[harmonic transition-state theory on RPBE//rev-vdW-DF2] the reaction Ti(HBr)(NH2)Br3* → Ti(NH2)Br3* + HBr* on N/Ti-terminated TiN(100) (remark: a bond is so stretched that an adsorbate may be little more than its pieces; freeing the products takes more than this barrier; only an estimate, as no saddle converged; a reactant or product has no intact minimum): log10(k1/s⁻¹), forward step, T = 200 °C = 13.0, log10(k1/s⁻¹), forward step, T = 300 °C = 12.9, log10(k1/s⁻¹), forward step, T = 400 °C = 12.8
[r²SCAN+rVV10//rev-vdW-DF2] dissociation of adsorbed CHNH2 into CHNH* and H* on Al-terminated Al3Ta(110) (remark: not checked against measurements): ΔEr (each adsorbed species calculated separately) = 0.28 eV
[HSE] monoclinic HfO2, Li-for-Hf substitution (Li_Hf), net spin 1 μB at charge -2 and 0 μB at charge -3 (remark: one charge is never the lowest (negative U); the host also self-traps holes; from an extrapolated curve; such barriers missed their lab check, and real ones can be far lower): classical thermal barrier for hole capture from the 1D configuration-coordinate model, starting charge state -3 = 0.01 eV, nonradiative hole capture barrier in the Marcus approximation, charge state -3 before capture = 0.00 eV
[r²SCAN] amorphous mixed oxide of indium, gallium and zinc in the atomic proportions 3:2:1, O atom (bonded to 2 In and 1 Ga; 2.00 Å from the defect) at interstitial H (charge +1; as a hydroxyl; nearest metals In at 2.6 Å, Ga at 2.6 Å, In at 2.8 Å, In at 3.1 Å and In at 3.1 Å) (remark: not checked against measurements; a learned potential made the glass; includes a lasting rearrangement of the glass; without the cell's charged background, about 0.2 eV higher per unit of positive charge; with the core hole its sign may differ): initial-state chemical shift of the O 1s binding energy from its mean in the defect-free film = 0.06 eV, O 1s binding energy shift in the initial-state approximation, relative to the same atom without the defect = -0.14 eV